B3LYP-D4/C-PCM run on fourth TS on the aqueous pathway for HF₂⁻-induced Si–N bond cleavage in the SiF₃–N(CH₃)SiH₃ cluster representing SiCN, 3 further explicit waters, etchant at 1 mol/L, associative path; at this point: Si-N breaks and H transfer finished: r(Si–N_leaving) = 3.134 Å, absolute value of the imaginary frequency = 66 cm-1